DFT results

At the PW91 level, ordered Si0.625Ge0.375 (space group Cm) (remark: doubtful: it includes the strain energy of another functional's geometry) shows an enthalpy of mixing ΔH_mix with respect to pure C2/m silicon and C2/m germanium of 14.94 meV atom⁻¹.